Calculated properties

compound; space group; theory; permittivity at 633 nm (ε1); permittivity at 633 nm (ε2)
orthorhombic Ga2AuLa; Cmcm; r2SCAN; 0.59; 29